DFT results

DFT-r2SCAN run on SrNiSO6 [P312], +0.5% biaxial strain in the (0001) plane finished: harmonic average of the effective mass of holes over crystal directions = 2.584 m₀, elastic strain energy = 0.473 meV/atom, average of the two in-plane principal stresses (tension taken as positive) = 1.657 GPa
rMS-RPBEl run on yttrium dicarbide (YC2) [C2/c] finished: mean density of states in a window of roughly ±0.2 eV centred on E_F = 0.242 states/eV per atom